First-principles data

At the r²SCAN+rVV10 level, C4H10BN3 (No. 14) shows a hole effective mass along the b axis of 5.3 m₀ and a hole eff. mass (8° from c) of 7.4 m₀.
According to HSE, CaNiTi2O6 (C2/c) has a theoretical minimum direct band gap of 4.34 eV.
According to r²SCAN, ScNb5 (Cmmm) has a 3d-projected electron count per Sc site in the occupied bands of 1.8, an occupied Sc 3d band centre relative to E_F of -1.42 eV, a 4d-projected electron count per Nb site in the occupied bands of 4.3 and an occupied Nb 4d band centre relative to E_F of -1.61 eV.
At the r²SCAN level, CrNi6Cu (P4/mmm) shows a worst-axis ρ_0λ of 22.1 ×10⁻¹⁶ Ω m² and a current spin polarization of 14 %.